First-principles data

crystal	symmetry	method	result
triclinic C20H12FeN8Pd	#2	r2SCAN+rVV10	Vzz(Fe) -2.30 ×10²¹ V/m²; asymmetry parameter of the electric field gradient at Fe 0.18
orthorhombic CuHPO3·2H2O	#19	DFT-r2SCAN	critical temperature for antiferromagnetic order 23 K; magnetic ordering temperature in the mean-field approximation 38 K; Weiss temperature -48 K; bandwidth of spin-wave excitations 22 meV; maximum magnon propagation speed 10 km/s; magnon velocity (minimum) 5.6 km/s